Simulation summary

Calculations on a 2D sheet of InSe with PET-OMat-S (machine-learned potential) yield a mean in-plane Young's modulus of the sheet of 42.97 N/m.

Calculations on a 2D sheet of HfSSe with r2SCAN meta-GGA yield a mean in-plane Young's modulus of the sheet of 79.48 N/m.